Computed values

crystal, space group, functional, "band gap of the bands used, in HSE06 with spin-orbit coupling [eV]"
ZnCu2SiTe2S2, C2, r2SCAN's bands fitted to HSE06's (with spin-orbit coupling), 1.66